Formula	Space group	System	Functional	Mean atomic volume [Å^3/atom]
ZrTiTe4	P2/m	-1.2% biaxial strain in the (100) plane	HSE06+D3(BJ)	25.6